DFT results

Crystal, Method, Remark, Result
an adatom of In on free-standing monolayer 2H-MoSe2, rev-vdW-DF2, not checked against measurements, neutral defect formation energy relative to bulk In 1.26 eV
S-site Sb in free-standing 1T-SnS2 single layer, r2SCAN+rVV10, "a lower bound, as the guest's own compounds aren't counted; not checked against measurements", "E_form (neutral, Sn-rich, solid Sb reservoir) 1.72 eV; E_form (neutral, S-rich, solid Sb reservoir) 2.41 eV"